DFT results

r2SCAN run on PdAu3Bi4 (Pmm2) finished: interband ε2 (3 eV) = 13, interband ε2 (5 eV) = 5.7
r2SCAN run on zirconium germanide Zr₅Ge₃ (P6₃/mcm, no. 193) finished: absorption of a small sphere in water (400 to 700 nm) = 14 μm²/μm³, absorption of a small sphere in water (700 to 1350 nm) = 5.0 μm²/μm³
r²SCAN+U+rVV10 run on rubidium manganese chloride Rb₂MnCl₆ (Fm3̄m, no. 225) finished: electrons per atom (filled shells, Rb 4p) = 6.0, band centre from the valence band top (filled shells, Rb 4p) = -8.43 eV, electrons per atom (filled shells, Mn 3d) = 5.0, band centre from the valence band top (filled shells, Mn 3d) = -3.85 eV, electrons per atom (filled shells, Cl 3p) = 5.5, band centre from the valence band top (filled shells, Cl 3p) = -1.56 eV
r2SCAN run on Mg3Pd2Au2 (C2/m) finished: permittivity at 633 nm (ε1) = -11, permittivity at 633 nm (ε2) = 10